Computed values

Task: estimate the harmonic transition-state theory on RPBE//rev-vdW-DF2 result for Ti(CH3)2Cl2(a) + H(a) → Ti(CH3)Cl2(a) + CH4(a) on Al3Ti(110) (Al-terminated).
Answer: log10 of the forward rate constant in s⁻¹ (200 °C, per site at unit coverages) 5.2, log10 of the forward rate constant in s⁻¹ (300 °C, per site at unit coverages) 6.7, log10 of the forward rate constant in s⁻¹ (400 °C, per site at unit coverages) 7.7 and log10 of the backward rate constant in s⁻¹ (300 °C, per site at unit coverages) -1.8